{"compound": "dissociative electron ionisation of isolated SnH(NH2)2 (products: SnH(NH2), NH2⁺, 2 e⁻)", "method": "ωB97M-V//ωB97X-D3(BJ)", "remark": "not checked against measurements", "0 K thermochemical limit for the reaction [eV]": 12.68}
{"compound": "gas-phase dissociative ionization e⁻ + TaCl5(NCMe) → TaCl5⁺ + MeCN + 2 e⁻", "system": "NCMe: acetonitrile", "method": "ωB97M-V//ωB97X-D3(BJ)", "remark": "not checked against measurements", "0 K thermochemical limit for the reaction [eV]": 11.15}